DFT (PBEsol) gives Al3 P4 Zn5 (No. 8) (remark: doubtful) a mixing enthalpy with respect to P-3m1 Al2P and P-3m1 Zn2P of 5.583 meV atom⁻¹.